First-principles data

The (110) surface of Sc2MoO6 (space group P42/mnm) was studied in r2SCAN+U, where its E_ads(H) on an anion equals -0.96 eV. Within HSE06 hybrid DFT, CuCd2GaSe4 (space group No. 121) is found to have a computed min. direct gap of 1.32 eV, a computed band-gap energy (incl. SOC) of 1.24 eV, a density of 5.49 g/cm³ and an energy relative to the most stable decomposition products of 19 meV per atom.